DD-PBE0 predicts that interstitial H at the (100) twin boundary in monoclinic HfO2 (charge +1, one solute atom per 1.10 nm²) (remark: not checked against measurements; no finite-size charge correction) has an E_seg at the most stable site, relative to a bulk HfO₂ interstitial site (negative = bound) of -0.03 eV.
DFT-r2SCAN gives tantalum incorporated on the aluminum sublattice in α-Al₂O₃ in R-3c (net spin 1 μB at charge -3 and 0 μB at charge -4, in a metastable form at charge -3) (remark: one charge is never the lowest (negative U); an unsure charge correction; such values missed their lab check) a PL band width W(0 K) for hole capture by the -4 state of 0.63 eV.
LAK on r²SCAN geometries gives In-site-doped InN (P63mc, [C]/([C]+[In]) = 6.25%, N_C = 2.0×10²¹ cm⁻³) (periodic array of neutral dopants, at the undoped r2SCAN lattice, site symmetry m, no spin-orbit coupling) (remark: not checked against measurements; the host is distorted throughout the cell) a root-mean-square matrix element for electron scattering by dopants, multiplied by the cell volume, at wavevector transfer 0.55 Å⁻¹ and 1.44 eV from the band edge of 56 eV Å³.
RPBE//r²SCAN+rVV10 predicts that the etch step CH2F2(g) → CH2F (on 1 O) + F (on 1 W) (CH2F2 breaking its C-F bond) on adsorbate-free m-WO₃(001) (1.08 nm² cell) (remark: not checked against measurements) has a binding energy of the reactant on the surface before reaction (negative if bound) of 0.14 eV and a reaction energy from the separated reactants to the product of 0.44 eV.
LAK on r²SCAN geometries predicts that an O atom (bonded to 2 In and 2 Ga; 3.23 Å from the defect) at an O vacancy with one H 2.9 Å away (charge -1; as H on metal; the missing O was bonded to 1 In, 1 Ga and 2 Zn; the metals nearest to the vacant site are Ga at 1.7 Å, In at 1.9 Å, Zn at 2.2 Å, Zn at 2.3 Å and In at 3.6 Å) in amorphous In-Ga-Zn-O (In:Ga:Zn = 3:2:1) (remark: such values missed their lab check; a learned potential made the glass; it may ionize in a larger cell; metals trap two of the electrons, and in HSE06 such forms are almost never as stable as charge +1) has a NQCC C_Q for ¹⁷O of 2.70 MHz.
r²SCAN on r²SCAN+rVV10 geometries predicts that the reaction Si-O + NH3 → Si-NH2 + H-O of one molecule with one Si-O bond in SiO₂ (amorphous, low density) (at one 1.63 Å bond picked as typical, with the attacked Si bonded to 4 O, and the leaving O to 2 Si at an angle of 127° to the bond) (remark: the same calculation in r2SCAN+rVV10 missed its lab check on reaction energies; the glass is a bond-switching model) has an E(product) − E(empty glass) − E(free molecule) of 0.99 eV.
PBEsol at r²SCAN's lattice predicts that Al on Y's site next to N on O's site in cubic Y2O3 in Ia-3 (charge +2, C1 symmetry) has a N-O bond distance at the defect site of 1.399 Å and an interatomic distance d_Al–O from the defect Al, averaged over 3 adjacent O atoms of 1.821 Å.
HISS predicts that V_Si near the interface of HfO₂/SiO₂ on Si(110) (4.4 Å into the Si from interface 1, the upper (110) face of Si against SiO2, at a site bonded to 4 Si) (remark: one site in one model; a nearby site is lower; a lower state of another sort isn't counted; the same calculation in HSE06 missed its lab check) has a Fermi energy relative to the Si VBM at which charge states +1 and 0 are equally stable of 0.31 eV, a Fermi energy relative to the Si VBM at which charge states 0 and -1 are equally stable of 0.95 eV and a Fermi energy relative to the Si VBM at which charge states -1 and -2 are equally stable of 1.32 eV.
r²SCAN+rVV10 predicts that the reaction N-H* + N-B(NH2)2* → (N)2B(NH2)* + NH3 (condensation; following N-H* + BCl3 → N-BCl2* + HCl and then N-BCl2* + NH3 → N-BCl(NH2)* + HCl and then N-BCl(NH2)* + NH3 → N-B(NH2)2* + HCl; the grafted B is bonded to one NH of the surface) on (0001) face of β-Si₃N₄ bearing 6.0 NH₂ and 6.0 NH per 100 Å² (1.50 nm² cell) has a highest occupied orbital energy E_HOMO of the unreacted slab (vacuum level at zero) of -4.30 eV, an energy of the slab's lowest unoccupied state relative to the vacuum level before reaction of -0.56 eV, an energy of the slab's highest occupied state with respect to vacuum after reaction and desorption of any gaseous byproduct of -4.33 eV and a slab LUMO energy relative to vacuum after the reaction step (any gaseous product removed) of -0.59 eV.
r²SCAN+rVV10 predicts that antipolar orthorhombic (Pbca) HfO2 with Sc on 12.5% of the cation sites and W on 6.25% of the cation sites (stress-free, one quasi-random Hf26Sc4W2O64 cell) (remark: not checked against measurements) has a pseudocubic lattice parameter, shortest axis of 4.977 Å, an intermediate pseudocubic lattice constant of 5.036 Å and a longest pseudocubic lattice constant of 5.206 Å.
PBEsol on r²SCAN geometries predicts that copper diffusion by exchange with a vacancy in NbSi₂ in P6₂22 (on Si's site, paired with a vacancy of Si, rich limits set by the pure elements or spontaneous vacancies, ignoring other compounds) (remark: the same calculation in r2SCAN missed its lab check; diffusion in real samples may be far faster) has an E_a for diffusion, equilibrium c_v, Nb-rich of 2.70 eV and an E_a for diffusion, equilibrium c_v, Si-rich of 3.69 eV.
DD-PBE0 on HSE06 geometries gives the magnesium–oxygen complex (Mg_Ga–O_P) in cubic GaP (charge -1, spin 1/2, about Cs symmetry, nucleus: P with 4 Ga at 2.36 to 2.38 Å, 2.38 Å from the atom with the most spin) (remark: the isotropic part lacks core polarization) an isotropic component of the phosphorus-31 hyperfine tensor of 52.3 MHz and a ³¹P anisotropic hyperfine coupling constant b (A∥ = a + 2b) of 11.4 MHz.
DFT-HSE06 predicts that the tin–vacancy complex (Sn_Ga–v_O) in β-Ga₂O₃ (on the Ga site with 4 O neighbours at a mean 1.84 Å and the O site with 3 Ga neighbours at a mean 1.91 Å, net spin 1 μB at charge +2 and 0 μB at charge +1, in a metastable form at charge +2) (remark: one charge is never the lowest (negative U); the pair isn't bound at some charges; the host also self-traps holes; such energies were too low in their lab check) has a vertical luminescence energy for valence-band hole capture, initial defect charge +1 of 0.19 eV and a vertical excitation energy from the VBM to the defect level, initial charge state +2 of 2.17 eV.
r²SCAN with HSE06 band edges gives platinum incorporated on the niobium sublattice in trigonal LiNbO₃ (remark: such peaks were too low in GaN) a peak photon energy emitted if electron capture by the 0 charge state is radiative of 2.43 eV.
r²SCAN ΔSCF gives an In atom (neighbours O at 2.04, 2.10, 2.12, 2.13 and 2.15 Å; nearest metal In at 3.19 Å; 2.6 Å from the defect) at interstitial H (charge +1; as a hydroxyl; nearest metals In at 2.6 Å, In at 2.8 Å, In at 2.9 Å, In at 2.9 Å and In at 3.1 Å) in amorphous indium zinc oxide with an atomic In:Zn ratio of 5:1 (remark: not checked against measurements; a learned potential made the glass; without the cell's charged background, about 0.2 eV higher per unit of positive charge) a core-electron binding energy shift ΔCEBE of In 3d from the In mean in the defect-free film of 0.01 eV.
RPBE predicts that Zr impurity at the fcc Cu Σ9[1-10](111)/(-1-15) asymmetric tilt grain boundary (one solute atom per 1.00 nm²) (remark: only its sign in r2SCAN was checked against measurements) has a Rice-Wang ΔW_sep per solute, no solute migration to a better surface site after cleavage (< 0 embrittling) of 0.68 eV.
DFT-r2SCAN predicts that Be migration by the vacancy mechanism in PtAl2 in Fm-3m (on Al's site, paired with a vacancy of Al, rich limits set by the pure elements or spontaneous vacancies, ignoring other compounds) (remark: this method missed its lab check; diffusion in real samples may be far faster) has an E_a for diffusion, equilibrium c_v, Pt-rich of 1.95 eV and an E_a for diffusion, equilibrium c_v, Al-rich of 3.40 eV.
DFT-HSE06 predicts that interstitial hydrogen near the interface between HfO₂ and Si(001) (0.8 Å into the amorphous HfO2 from interface 2, the lower (001) face of Si against HfO2, bonded to 1 O at charge +1, bonded to 2 Hf at charge -1) (remark: one site in one model) has a net magnetic moment (spin only) in charge state +1 of 0.00 Bohr magnetons, a minimum bond length at the H atom (H–O bond), charge state +1 of 0.961 Å and an atomic charge of H in the intrinsic atomic orbital basis, charge state +1 of 0.40 e.
r²SCAN+rVV10 gives boron-doped TiO₂ anatase with interstitial hydrogen (1 B in place of Ti and 1 H_int in 16 formula units) (lowest arrangement found, stress-free, space group P1, the ideal anatase cell's axes a ≤ b) (remark: not checked against measurements) a lattice constant a of 3.768 Å, a b of 3.780 Å, a c-axis lattice constant of 9.515 Å, a volume per formula unit of 33.88 Å^3 and a max. cell-angle deviation from 90° of 0.8 deg.
DFT-PBEsol predicts that the band of the Hf-N stretch of N bonded to two C and Hf (mixed with the rock of CH3 bonded to N; rock of CH3 bonded to C; one mode per cell) at the reacting site after the step N-H* + Hf(NEtMe)4 → N-Hf(NEtMe)3* + HNEtMe on AlN(10-10), with one NH2 on each top Al and one H on each top N (0.9 nm² cell) (remark: not checked against measurements; the product may have lower forms; rough, from few k-points) has an IR intensity per cell summed over both in-plane directions of 62 km/mol.
RPBE//rev-vdW-DF2 predicts that HI on (CH₃)₃CN-precovered Mo(110) (2.9 (CH₃)₃CN/nm²) (1.75 nm² cell) (remark: the same calculation in rev-vdW-DF2 missed its lab check on clean surfaces; an adsorbed state may be short-lived; the clean surface's cell may differ in width) has a change in adsorption energy relative to the clean surface (positive = weaker binding) of 0.76 eV.
r²SCAN+rVV10 gives Mo_Al near the a-Al₂O₃/monolayer MoS₂ interface (5.0 Å into the amorphous Al2O3 from interface 1, at a site bonded to 4 O) (remark: one site in one model; includes a wider rearrangement of the stack; not converged with the cell's size; the same calculation in HSE06 missed its lab check) a defect effective U parameter centered on charge state +2 of 1.28 eV.
r²SCAN+rVV10 gives the reaction C2H5* → H* + C2H4(g) (β-hydride elimination; the group's β H atom goes to a surface Sb atom that is bonded to its site) at two bonded surface atoms (Al-C2H5 and bare Sb) on otherwise uncovered (110) surface of AlSb (1.61 nm² cell) a ZPE correction to E_a of -0.21 eV and a ΔZPE of reaction (to separated products) of -0.19 eV.
r²SCAN+rVV10//rev-vdW-DF2 gives the deposition of NiSi₂(s) from Ni(CH₂CHCH₂)₂(g) and 4 SiH₄(g), releasing 2 SiH₃CH₂CHCH₂(g) and 5 H₂(g) (remark: this method missed its lab check, putting depositions too far uphill) a ZPE-uncorrected reaction energy (electronic energies only) of -2.70 eV, a Δ_rG at 200 °C, p_i = 1 bar for every gas of -3.87 eV, a Δ_rG at 300 °C, p_i = 1 bar for every gas of -4.10 eV and a Δ_rG at 400 °C, p_i = 1 bar for every gas of -4.34 eV.